DFT results

r2SCAN+rVV10 run on AlN(10-10), with one OH on each top Al and one H on each top N, after adsorbing 2.2 HF per nm², 0.93 nm² cell (remark: a rebuilt layer, which a real surface needn't reach; from a provisional projection; the starting surface has a lower form) finished: mean F-Al ICOHP (added F bonded to 1 Al) = -6.64 eV, mean F-Al bond order ICOBI (added F bonded to 1 Al) = 0.51